DFT results

PBE gives Pb2 S1 Se1 (No. 11) (+2.4% uniaxial strain along [001], other dimensions held) (remark: doubtful) an electron band mass of 0.15 m0.

LDA predicts that Cr1 Li1 S2 (No. 12) (+1.6% biaxial strain in the (001) plane) has a net magnetization of 0.00 μ_B/atom.